DFT results

lone Sb ad-atom on Ta(110)
functional: r²SCAN+rVV10
closest Ta separation at the diffusion saddle point (lowest-barrier hop): 2.75 Å
transition-state height above the clean surface's topmost atom, for the lowest-barrier hop: 2.22 Å
QTAIM (Bader) charge at the saddle point of the lowest-barrier hop: -0.65 e
adatom spin moment magnitude (Hirshfeld) at the lowest-barrier hopping saddle point: 0.00 μB